DFT results

hybrid DFT (HSE06) run on Sn on In's site with added H near the interface of amorphous HfO2 on amorphous In3GaZn2O8, 6.6 Å into the amorphous In3GaZn2O8 from interface 1 (remark: one site in one model; not checked against measurements) finished: ΔE of the passivation reaction with H2 molecules as reference, E_F = midgap of a-In3GaZn2O8 (ΔE < 0 exothermic) = -1.72 eV
DFT (r2SCAN) run on oxygen vacancy with incorporated hydrogen near the interface of amorphous SiO2 on amorphous InGaZnO4, model 2, 0.5 Å from interface 1 on the amorphous InGaZnO4 side (remark: one site in one model; includes a wider rearrangement of the stack; a lower structure may be missing; the passivant doesn't stay bonded at the defect; not checked against measurements) finished: ΔE of the passivation reaction with H2 molecules as reference, E_F = midgap of a-InGaZnO4 (ΔE < 0 exothermic) = -1.26 eV
DFT (r2SCAN) run on aluminum substituting for gallium together with added hydrogen near the amorphous Al2O3/amorphous InGa3Zn2O8 interface, 2.1 Å from interface 1 on the amorphous InGa3Zn2O8 side (remark: one site in one model; not checked against measurements) finished: ΔE of the passivation reaction with H2 molecules as reference, E_F = midgap of a-InGa3Zn2O8 (ΔE < 0 exothermic) = -1.48 eV
DFT (r2SCAN) run on O-deficient site (V_O) with 2 H added, close to the a-HfO2/a-InGaZnO4 interface, 6.3 Å from interface 1 on the amorphous InGaZnO4 side (remark: one site in one model; a nearby site is lower; a lower state of another sort isn't counted; a lower structure may be missing; the passivant doesn't stay bonded at the defect; includes a wider rearrangement of the stack; not checked against measurements) finished: ΔE of the passivation reaction with H2 molecules as reference, E_F = midgap of a-InGaZnO4 (ΔE < 0 exothermic) = -2.84 eV
DFT (r2SCAN) run on tin substituting for indium together with added hydrogen near the amorphous HfO2/amorphous In2O3 interface, 3.0 Å from interface 1 on the amorphous In2O3 side (remark: one site in one model; not checked against measurements) finished: ΔE of the passivation reaction with H2 molecules as reference, E_F = midgap of a-In2O3 (ΔE < 0 exothermic) = -1.97 eV
hybrid DFT (HSE06) run on O-deficient site (V_O) with 2 H added, close to the a-Al2O3/a-InGaZnO4 interface, 0.7 Å from interface 2 on the amorphous InGaZnO4 side (remark: one site in one model; a lower structure may be missing; the passivant doesn't stay bonded at the defect; an unsure charge correction; its depth differs with its charge; not checked against measurements) finished: ΔE of the passivation reaction with H2 molecules as reference, E_F = midgap of a-InGaZnO4 (ΔE < 0 exothermic) = -4.18 eV
hybrid DFT (HSE06) run on germanium substituting for zinc together with added hydrogen near the amorphous HfO2/amorphous InGaZn4O7 interface, 2.3 Å from interface 1 on the amorphous InGaZn4O7 side (remark: one site in one model; not checked against measurements) finished: ΔE of the passivation reaction with H2 molecules as reference, E_F = midgap of a-InGaZn4O7 (ΔE < 0 exothermic) = -1.99 eV
DFT (r2SCAN) run on silicon dangling bond (three oxygen neighbors) with added hydrogen near the interface between SiO2 and the polar faces of 4H-SiC, 4.6 Å deep in amorphous SiO2 measured from interface 1, SiO2 on the (0001) Si face of 4H-SiC (remark: one site in one model; a lower structure may be missing; the same calculation in HSE06 missed its lab check) finished: defect passivation energy (products minus reactants) for a molecular H2 reservoir, with E_F midway between the VBM and CBM of 4H-SiC = -1.73 eV
HISS run on O dangling bond (backed by one Si) with added H near the interface of SiO2 on Si(111), 4.2 Å from interface 1 on the amorphous SiO2 side (remark: one site in one model; the defect moves or rebonds away from this site; a lower structure may be missing; the same calculation in HSE06 missed its lab check) finished: ΔE_pass (molecular H2 reference, E_F at Si midgap, negative if exothermic) = -0.82 eV